Relaxed structures from a DFT study of the aqueous cleavage of the Ge-N bond of GeF3-NH2 (a cluster model of the oxidised surface of a nitride of Ge) by H2O2 (keeping its O-O bond); 3 further explicit waters

They can include metastable forms and fragments. Learned potentials proposed many of the starting structures.

The reactants' complex (3 F, 1 Ge, 10 H, 1 N and 5 O atoms, singlet), relaxed in B3LYP-D4 in a continuum of water:
20
pbc="F F F"
F -0.433 -1.825 -3.608
Ge -0.046 -1.008 -2.119
F -1.537 -1.094 -1.228
F 1.044 -2.101 -1.316
N 0.607 0.667 -2.186
O 0.674 1.926 0.323
O 1.874 1.373 0.895
O 1.231 -1.141 1.53
O -1.493 -1.223 1.773
O -1.656 1.505 1.742
H 0.03 1.267 -2.787
H 1.568 0.673 -2.544
H 0.634 1.5 -0.578
H -1.572 1.931 2.609
H 1.428 -1.657 0.732
H 1.601 0.444 1.157
H 0.248 -1.218 1.639
H -1.772 -1.464 0.875
H -1.628 -0.243 1.812
H -0.803 1.687 1.281

The products' complex (3 F, 1 Ge, 10 H, 1 N and 5 O atoms, singlet), relaxed in B3LYP-D4 in a continuum of water:
20
pbc="F F F"
F 2.595 -1.594 -0.943
Ge 0.814 -1.389 -1.226
F -1.019 -1.426 -1.472
F 0.971 -2.327 -2.73
N -0.797 0.632 1.665
O -0.719 -2.206 0.971
O 0.609 -2.244 0.395
O -1.467 1.684 -0.946
O 0.941 0.381 -1.346
O 1.882 1.412 1.079
H -1.239 1.066 0.832
H -1.271 0.931 2.523
H -1.308 -2.199 0.185
H -0.848 -0.401 1.567
H 2.598 0.855 1.422
H -2.249 1.372 -1.428
H 0.055 0.818 -1.318
H -1.455 2.646 -1.077
H 1.704 1.067 0.174
H 0.205 0.923 1.673

An intermediate (3 F, 1 Ge, 10 H, 1 N and 5 O atoms, singlet), relaxed in B3LYP-D4 in a continuum of water:
20
pbc="F F F"
F -2.361 -1.569 0.637
Ge -1.216 -0.374 -0.099
F -0.983 0.487 1.509
F -2.56 0.791 -0.493
N -1.512 -1.202 -1.913
O 2.737 -0.338 -0.025
O 2.332 1.044 0.045
O 1.44 1.187 2.524
O -0.046 0.986 -1.014
O 0.299 -1.4 0.112
H -0.862 -0.828 -2.613
H -1.369 -2.216 -1.873
H 0.519 0.967 2.263
H -2.464 -1.033 -2.254
H 0.886 1.1 -0.631
H 0.262 -1.894 0.946
H -0.46 1.864 -1.067
H 2.111 1.172 1.019
H 1.855 -0.815 0.006
H 1.391 2.07 2.92

An intermediate (3 F, 1 Ge, 10 H, 1 N and 5 O atoms, singlet), relaxed in B3LYP-D4 in a continuum of water:
20
pbc="F F F"
F 1.598 -1.969 -0.624
Ge 1.238 -0.229 -1.021
F 1.671 -0.486 -2.775
F 2.934 0.257 -0.603
N -0.652 -0.785 -1.443
O -0.504 1.968 -1.3
O 0.895 1.613 -1.239
O -0.582 -2.098 1.953
O 0.735 -0.068 0.911
O -0.622 2.193 1.437
H -1.087 -1.299 -0.671
H -0.673 -1.383 -2.274
H -0.697 2.18 -0.355
H -1.212 0.058 -1.625
H -0.129 2.916 1.858
H -1.544 -1.979 1.897
H 0.235 -0.846 1.308
H -0.407 -2.918 1.463
H 0.248 0.765 1.161
H -1.446 2.11 1.943

An intermediate (3 F, 1 Ge, 10 H, 1 N and 5 O atoms, singlet), relaxed in B3LYP-D4 in a continuum of water:
20
pbc="F F F"
F 0.776 -1.655 2.023
Ge 0.502 -0.174 0.968
F -1.269 -0.622 0.845
F 2.277 0.258 1.138
N 0.095 0.823 2.687
O 1.828 -0.758 -1.467
O 0.843 -1.315 -0.573
O 0.17 1.349 -0.049
O -1.029 -1.408 -2.215
O -1.415 1.047 -2.133
H 0.956 1.062 3.189
H -0.484 0.261 3.318
H 2.653 -1.157 -1.139
H -0.265 -1.454 -1.481
H 1 1.793 -0.281
H -0.405 1.697 2.498
H -1.294 -0.376 -2.229
H -1.793 -1.914 -1.887
H -2.314 1.308 -1.878
H -0.833 1.235 -1.333

An intermediate (3 F, 1 Ge, 10 H, 1 N and 5 O atoms, singlet), relaxed in B3LYP-D4 in a continuum of water:
20
pbc="F F F"
F 1.288 1.099 -1.634
Ge 0.661 -0.631 -1.468
F 1.401 -1.029 -3.031
F -0.148 -2.296 -1.438
N 1.568 -0.914 0.115
O -2.129 -0.676 -1.227
O -0.994 0.172 -1.523
O -2.214 -0.286 1.51
O 0.448 2.667 0.465
O 0.204 0.5 1.864
H 1.665 -1.908 0.333
H -2.401 -1.122 1.964
H -1.791 -1.583 -1.399
H 2.499 -0.489 0.098
H 0.799 2.244 -0.349
H -2.265 -0.492 0.545
H 1.145 3.271 0.764
H 0.269 1.412 1.408
H -0.772 0.187 1.769
H 0.766 -0.127 1.236

An intermediate (3 F, 1 Ge, 10 H, 1 N and 5 O atoms, singlet), relaxed in B3LYP-D4 in a continuum of water:
20
pbc="F F F"
F 0.589 1.515 2.784
Ge 1.227 0.722 1.295
F 0.464 1.995 0.293
F 2.891 1.041 1.835
N 1.978 -0.049 -0.373
O 0.296 -0.754 1.809
O 0.313 -1.845 0.872
O 0.015 -0.432 -2.4
O -1.859 -1.092 -0.5
O -2.346 1.469 0.25
H 2.45 -0.941 -0.19
H 1.258 -0.215 -1.113
H 2.676 0.598 -0.755
H -0.529 -1.674 0.362
H 0.225 -1.177 -2.983
H -0.735 -0.744 -1.842
H -2.668 -1.618 -0.589
H -1.434 1.816 0.272
H -2.136 -0.191 -0.185
H -2.672 1.577 1.157

An intermediate (3 F, 1 Ge, 10 H, 1 N and 5 O atoms, singlet), relaxed in B3LYP-D4 in a continuum of water:
20
pbc="F F F"
F -0.016 -1.282 -0.924
Ge 0.32 -1.202 0.858
F 0.812 -0.732 2.544
F 1.274 -2.731 0.875
N -1.399 -1.734 1.361
O -0.552 0.822 0.781
O -1.887 0.815 1.324
O -0.877 1.72 -1.674
O 1.915 -0.184 0.318
O 1.845 1.286 -1.756
H -1.82 -2.357 0.67
H -1.404 -2.205 2.268
H -0.692 1.142 -0.166
H 0.89 1.491 -1.886
H -1.238 2.621 -1.725
H -1.45 1.177 -2.24
H 2.279 0.357 1.041
H -1.999 -0.204 1.417
H 2.118 0.798 -2.549
H 1.881 0.4 -0.537

An intermediate (3 F, 1 Ge, 10 H, 1 N and 5 O atoms, singlet), relaxed in B3LYP-D4 in a continuum of water:
20
pbc="F F F"
F 1.728 2.749 -0.093
Ge 0.552 1.388 -0.03
F 0.348 1.407 -1.784
F -0.673 2.385 0.78
N 1.632 0.177 0.789
O -1.223 -0.698 1.036
O -0.936 -0.022 -0.2
O -3.01 1.079 1.864
O -0.307 -1.849 -1.757
O 2.309 -1.752 -1.192
H 2.392 0.62 1.309
H 1.116 -0.457 1.404
H -1.979 -0.135 1.383
H -0.701 -0.822 -0.876
H -3.832 1.113 1.348
H -2.475 1.823 1.533
H 0.682 -1.908 -1.621
H -0.669 -2.705 -1.477
H 2.207 -1.037 -0.513
H 2.839 -1.357 -1.902

An intermediate (3 F, 1 Ge, 10 H, 1 N and 5 O atoms, singlet), relaxed in B3LYP-D4 in a continuum of water:
20
pbc="F F F"
F -3.534 -0.146 1.704
Ge -1.792 -0.481 1.336
F -1.336 0.012 2.974
F -2.127 -2.21 1.145
N -1.621 0.732 -0.024
O 1.503 1.29 0.784
O 0.54 2.359 0.678
O 1.907 0.565 -1.799
O 0.128 -1.007 1.159
O 0.728 -1.885 -1.2
H -1.155 0.332 -0.842
H -2.517 1.13 -0.311
H 0.707 -0.194 1.177
H 2.815 0.582 -2.145
H 1.388 1.092 -2.428
H 1.74 1.102 -0.165
H 0.351 -1.448 0.268
H -0.307 1.871 0.45
H 1.372 -2.609 -1.239
H 1.208 -1.087 -1.523
